formula & space group & system & theory & remark & result \\
\hline
reaction Al(N(CH3)2)2(Cp)* → Al(N(CH3)2)(Cp)* + N(CH3)2* on Al/Cu-terminated θ-CuAl2(101) & - & - & RPBE//rev-vdW-DF2 & the surface itself rearranges & barrier height from the adsorbed reactant to the transition state 0.31 eV \\
CH3CH2CH* → CH3CH2C* + H* on the Al-terminated Ni2Al3(10-11) surface & - & - & harmonic transition-state theory on optB88-vdW//rev-vdW-DF2 & the same calculation in rev-vdW-DF2 missed its lab check on barriers & log10 of the forward rate constant in s⁻¹ at 200 °C 0.0; log10 of the forward rate constant in s⁻¹ at 300 °C 2.4; log10 of the forward rate constant in s⁻¹ at 400 °C 4.0; log10 of the reverse rate constant in s⁻¹ at 300 °C, per site at unit coverages -2.7 \\
chlorine-passivated germanium (001) surface with 2×1 periodicity & - & reaction SiH2Cl2(g) + Cl* → H* + SiHCl3(g) (exchange with a surface group; the two bonds swap partners) at a surface Ge atom, 2.56 nm² supercell & r2SCAN+rVV10 & - & formed H-Ge bond length in the final state (FS) 1.53 Å \\
Si(OH)3-SiH2OH + CH3CO3H reaction (aqueous Si-Si oxidation, cluster model of Si) & - & stepwise oxidation mechanism, 3 additional explicit waters, etchant concentration 1 mol/L & r2SCAN-D4/SMD//B3LYP-D4 & this method missed its lab check & G(reactant complex) − G(separated reactants) at 25 °C 3.3 kJ mol⁻¹; ΔG_TS1 relative to the sum of the isolated reactants (Si–O bond making, T = 25 °C) 68.7 kJ mol⁻¹; ΔG of the pre-cleavage intermediate measured from the separated reactants at 25 °C 36.0 kJ mol⁻¹; ΔG‡ of TS2 measured from the separated reactants at 25 °C (Si–O formation with Si–Si and O–O scission) 31.1 kJ mol⁻¹; Gibbs energy ΔG of the post-reactive complex relative to the reactants at infinite separation (25 °C) -570.0 kJ mol⁻¹ \\
MgZnO2 (Pmc21) with Hf on 3.12% of the Mg sites (6.6×10²⁰ cm⁻³) & - & ordered alloy, periodic array of neutral dopants, at the undoped r2SCAN lattice, no spin-orbit coupling & r2SCAN & not checked against measurements & Ev(doped) − Ev(undoped) for the lowest sublevel of the split edge -0.055 eV; weight of the lowest split VBM level in the spectral function 27 %; ΔE on doping of the 2nd-lowest split VBM level 0.030 eV; share of the valence-band-edge spectral weight in the second-lowest split level 57 % \\
cubic cerium dioxide & - & substitutional beryllium on the cerium site (Be_Ce) & r2SCAN with HSE06 band edges & r2SCAN misplaces the host's 4f levels; a charge may not be stable; the host's gap may be too narrow; the carriers probably lie mostly on the host's atoms & charge-state transition level (4+/3+) referenced to the VBM 0.81 eV; charge-state transition level (4+/3+) under the CBM 2.81 eV; charge-state transition level (3+/2+) referenced to the VBM 0.92 eV; charge-state transition level (3+/2+) under the CBM 2.71 eV \\
aluminum nitride (AlN) & - & complex formed by a hydrogen interstitial defect and substitutional titanium on the aluminum site (H_i–Ti_Al), net spin moment: 0 μB for charge 0, 1 μB for charge -1 & HISS & such values missed their lab check & FWHM at 0 K of the luminescence from electron capture by a centre of charge 0 0.65 eV; PL FWHM (0 K, hole capture, initial charge -1) 0.64 eV \\
orthorhombic Pd2Lu7Te2 & Imm2 & r2SCAN-relaxed structure, a < c < b & r2SCAN + Boltzmann transport with a constant mean free path & not checked against measurements & transverse orbital magnetoresistance Δρ/ρ at Bλ = 100 T nm (averaged over three axes) 2.3 %; transverse orbital magnetoresistance Δρ/ρ at Bλ = 1000 T nm (averaged over three axes) 83 %; three-axis-averaged longitudinal orbital magnetoresistance at Bλ = 100 T·nm 1.1 %; three-axis-averaged longitudinal orbital magnetoresistance at Bλ = 1000 T·nm 33 % \\
threefold-coordinated Si atom bonded to two O and one Si near the interface of SiO2 on Si0.75Ge0.25(110) strained to the in-plane lattice constant of Si & - & 1.4 Å into the amorphous SiO2 from interface 1, total charge 0, reaction: Si• + NH3 → Si-NH2 + H & r2SCAN & one path at one site in one model; the bonds that change differ from those named; the released atom ends up bonded, not free; only one step of a longer route, starting from an intermediate; not checked against measurements & transition-state energy relative to the isolated neutral dangling bond and gas-phase NH3 0.30 eV \\
[In(C3H4N2)2(OH)(H2O)3]2+ cation in aqueous media & - & octahedral, singlet, ligand bound by 2 ring N, protonated at ring N ×2; ligand, in any protonation state: pyrazole & B3LYP-D4/C-PCM with no outer waters & - & harmonic wavenumber of the highest-frequency mode 3808 cm⁻¹ \\
V_O–Al complex (2 Al in place of 2 Hf adjacent to the vacancy) near the HfO2/SiO2 interface (both amorphous) & - & within non-crystalline HfO2, 1.2 Å from interface no. 1 & HSE06 & one site in one model; shallow levels aren't counted; a nearby site is lower; a lower state of another sort isn't counted; includes a wider rearrangement of the stack & lowest-formation-energy charge state with the Fermi level at the valence band edge of amorphous HfO2 2 e; q(EF = E_CBM), a-HfO2 -2 e \\
gallium(III) arsenide (GaAs) & - & substitutional chromium on the gallium site (Cr_Ga), charge -1, spin 2, about Cs symmetry, nucleus: Ga with 4 As at 2.44 to 2.47 Å, 3.99 Å from the atom with the most spin, mean of 4 alike & PBEsol on HSE06 geometries & the isotropic part lacks core polarization & gallium-69 contact hyperfine constant 33.4 MHz; axial hyperfine coupling constant b of ⁶⁹Ga (with A∥ = a + 2b) 0.45 MHz \\
non-crystalline Ga2O3 & - & Ga atom (bonded to 5 O; 3.94 Å from the defect) at an O vacancy holding one H (charge +1; as H on metal; the missing O was bonded to 3 Ga; nearest metals Ga at 1.9 Å, Ga at 2.0 Å, Ga at 2.4 Å, Ga at 2.8 Å and Ga at 3.6 Å) & r2SCAN & such values missed their lab check; a learned potential made the glass & ⁷¹Ga quadrupolar coupling constant C_Q 13.4 MHz; EFG tensor asymmetry 0.16 \\
hydroxylated α-cristobalite SiO2(101) (single silanols, 4.9 OH/nm²) & - & band of the O-C stretch of CH bonded to two C and O (mixed with the Si-O stretch of OH bonded to Si; the lower in wavenumber of 2 such; one mode per cell) at the reacting site after the step O-SiMe3* + [AlMe2(OiPr)]2 → O-Al2Me3(OiPr)2* + SiMe4 (earlier: SiMe3(NMe2) binds at O-H and loses NMe2 as HNMe2), 1.6 nm² surface cell & PBEsol & the product may have lower forms & average bond length for the stretching mode 1.448 Å \\
zinc blende Si0.5Ge0.5 & F-43m & complex formed by a hydrogen interstitial defect and a vacancy on the germanium sublattice (H_i–V_Ge), ordered alloy, total magnetic moment 1 μB for q = 0 and 0 μB for q = -1 & r2SCAN & the same atoms are lower as another defect; the spin is unsure; this method missed its lab check & charge-state transition level (0/−) referenced to the VBM 0.29 eV; charge-state transition level (0/−) under the CBM 0.48 eV \\
rupture of the Si–N linkage of Si(OH)3–NHSiH3 (a molecular model of silicon nitride) on reaction with the F⁻ ion in water & - & with 2 extra explicit water molecules and 1 M etchant, via an associative route & ωB97M-V/SMD//B3LYP-D4 & this method missed its lab check & electronic energy of the third intermediate (an adduct) with respect to the isolated reactants -31.4 kJ mol⁻¹; electronic energy change from the isolated reactants to the fourth TS (cleavage of the silicon–nitrogen bond) -28.3 kJ mol⁻¹; electronic energy change from the isolated reactants to the product complex -70.5 kJ mol⁻¹ \\
the transition state of the gas-phase abstraction Cu(P(CH3)3)(acac) + H → Cu(CH3C(O)CHC(CH2)O)(P(CH3)3) + H2 & - & doublet path; acac: acetylacetonate & ωB97X-D3(BJ) & - & magnitude of ν_imag 1462 cm⁻¹; sum of Hirshfeld charges on the atoms of the first reactant 0.02 e; excess of spin-up over spin-down electrons on the first reactant's atoms 0.55 \\
interstitial nitrogen under the surface of ferromagnetic cobalt(0001) & - & most favorable subsurface site in the top 2.15 Å for the most weakly adsorbed atom at a coverage of 4.2 N atoms per nm² (2 per supercell), the rest left on the surface & rev-vdW-DF2 & - & maximum displacement d_max of any host atom in response to all N in the supercell 0.19 Å; energy cost of the host-lattice distortion caused by all N atoms in the cell together 0.71 eV \\
bare W(100) surface & - & one impact of a neutral 25 eV He atom, normal incidence, impact line 1.21 Å from one top W atom and 1.58 Å from another top W atom, slab at 0 K, at peak force on the projectile & r2SCAN molecular dynamics & one trajectory, not a mean & F_net on the projectile 64.0 eV/Å; projectile–W nearest-neighbor distance 1.09 Å; projectile kinetic energy 1.15 eV \\
aqueous reaction in which HF breaks the Ge-Ge bond of the Ge model cluster GeH2(GeH3)-GeH3 & - & no additional explicit H2O molecules, 1 mol/L etchant, direct route without an adduct & PBE0-D3(BJ)/SMD//B3LYP-D4 & this method missed its lab check; the change with temperature is unreliable; ωB97M-V's barriers for Ge and SiGe are far above those from measured etch rates & decadic logarithm of the Eyring–Polanyi rate per bond in s⁻¹ at 80 °C with etchant at 1 mol dm⁻³ -16.6 \\
Si-N cleavage by F⁻(aq) + NH4⁺(aq) in Si(NH2)(OH)2-NHSiH3 (SiN cluster model) & - & associative route in 1 M pre-associated etchant with 3 extra explicit solvent waters & r2SCAN-D4/SMD//B3LYP-D4 & this method missed its lab check & Gibbs energy ΔG of the post-reactive complex relative to the reactants at infinite separation (25 °C) -47.5 kJ mol⁻¹ \\
polar orthorhombic (Pca21) ZrO2 & - & (011) film at -2% biaxial strain, uniform polarization reversal with oxygen crossing the cation planes, through Pbcm & r2SCAN+rVV10 & this method missed its lab check; real films switch at far lower fields & forward intrinsic coercive field (maximum-slope estimate from the switching path) 13.5 MV/cm; homogeneous-switching coercive field from the path's steepest slope, backward 13.5 MV/cm \\
reaction TiCpCl3* → Ti(cyclo[CCHCHCHCH])Cl3* + H* on Si-terminated C54-TiSi2(111) precovered with 17.6 Ti per nm² & - & supercell area of 1.36 nm² & harmonic transition-state theory on rev-vdW-DF2 & this method missed its lab check on clean surfaces' barriers; the program warned about an electronic state; an adsorbed state may be short-lived; it may split as it lands; only an estimate, as no saddle converged; may be too fast, as any rise to the separated fragments isn't counted; further bonds break past the saddle & log10 of the forward rate constant in s⁻¹ at 200 °C 9.5; log10 of the forward rate constant in s⁻¹ at 300 °C 10.2; log10 of the forward rate constant in s⁻¹ at 400 °C 10.7 \\
reaction HCHO* → CH2* + O* on Ir(111) precovered with 1.9 hfac per nm² & - & 1.61 nm² cell, hfac: hexafluoroacetylacetonate & harmonic transition-state theory on RPBE//rev-vdW-DF2 & any barrier to entering the layer is left out & log10 of the unblocked reaction probability per gas-surface encounter at 300 °C (no blocking by the layer) -16.4 \\
glassy Nb2O5 & - & reaction Nb-O + H2 → Nb-H + H-O of one molecule with one Nb-O bond, mean from a sample of 3 typical bonds & r2SCAN+rVV10 & barely checked against measurements; a learned potential made the glass; probably about 0.2 eV too low, to judge by coupled cluster on molecules; the search is unsure in glasses with a metal; reducing the cations instead may be far more favourable; at some sites the attacked bond doesn't fully break; at some sites a higher saddle may lie on the way & E(TS) − E(free molecule) − E(empty glass) 1.73 eV \\
amorphous In-Ga mixed oxide with a molar In-to-Ga ratio of 1:5 & - & O atom (neighbours Ga at 1.80 Å (which has 4 O), Ga at 1.84 Å (3 O); 3.26 Å from the defect) at an O vacancy holding one H (charge -1; as H on metal; the missing O was bonded to 1 In and 2 Ga; nearest metals Ga at 1.8 Å, In at 2.1 Å, Ga at 2.1 Å, Ga at 3.4 Å and Ga at 3.6 Å) & r2SCAN & such values missed their lab check; a learned potential made the glass; metals trap two of the electrons, and in HSE06 such forms are almost never as stable as charge +1 & C_Q(¹⁷O) 4.27 MHz; EFG tensor asymmetry 0.71 \\
Si-doped wurtzite Zn0.67Mg0.33O with Si on 4.17% of cation sites and charge-compensating vacancies on 4.17% of cation sites & - & zero stress, one Zn28Mg16Si2O48 special quasirandom structure (SQS) & HSE06 & not checked against measurements & static k value perpendicular to the c-axis at fixed strain 7.29; static relative permittivity εr along c at constant strain 8.45 \\
cubic platinum dialuminide (PtAl2) & Fm-3m & complex formed by a vacancy on the aluminum sublattice and an oxygen interstitial defect (V_Al–O_i) & RPBE & not checked against measurements; a lower pair with a displaced host atom isn't counted; a host atom left its site as it relaxed; only metastable, as the same atoms are lower as a pair & relative formation energy of O (most stable site = 0) under extreme Pt-rich conditions, at which a native defect forms at no energy cost 1.88 eV; relative formation energy of O (most stable site = 0) under extreme Al-rich conditions, at which a native defect forms at no energy cost 3.55 eV; E_f − E_f,min for O sites at mid-range chemical potentials 2.49 eV \\
HfOF2 in the amorphous phase & - & reaction Hf* + 4 F* + 4 SiH4(g) → Hf vacancy + HfH4(g) + 4 SiH3F(g) at a top Hf atom (originally bonded to 6 F), 1.39 nm² supercell & RPBE//r2SCAN+rVV10 & r2SCAN+rVV10 missed its lab check on which materials etch; one site of one small amorphous model & ΔE_rxn per atom removed (overall reaction) 5.81 eV \\
polar orthorhombic (Pca21) ZrO2 with Y on 6.25% of the cation sites and V on 6.25% of the cation sites & - & stress-free, one quasi-random Zr28Y2V2O64 cell, uniform polarization reversal with the polar and spacer layers swapping roles & PBEsol & not checked against measurements & polarisation switching barrier 13.7 meV per formula unit; relative energy of the reversed state (initial state = 0, dopants not redistributed) 0.4 meV per formula unit; spontaneous polarization Ps (half the switched charge along c) 45.6 μC/cm² \\
clean Si(001)-(2×1) surface & - & reaction NH3(g) → NH2* + H* (dissociative adsorption) at neighbouring atoms of two dimers in one row (bare Si and bare Si), 2.36 nm² supercell & transition-state theory on RPBE//r2SCAN+rVV10 & r2SCAN+rVV10 missed its lab check on barriers; a state with two lone dangling bonds may have a lower, spin-polarized form & lg(r/s⁻¹) per free surface site, gas → TS, 1 Torr, 1000 °C 2.9; log10 of the surface reaction rate constant in s⁻¹, starting from the adsorbed state, at 400 °C 7.1; log10 of the surface reaction rate constant in s⁻¹, starting from the adsorbed state, at 600 °C 8.3; log10 of the surface reaction rate constant in s⁻¹, starting from the adsorbed state, at 800 °C 9.1; log10 of the surface reaction rate constant in s⁻¹, starting from the adsorbed state, at 1000 °C 9.7 \\
bare anatase-phase TiO2 (101) substrate & - & intact adsorbed N2H4, adsorbed at a surface density of 0.86 × 10¹⁴ per cm² & r2SCAN on r2SCAN+rVV10 geometries & - & ΔVL on adsorption with respect to the adsorbate-free substrate -0.40 eV \\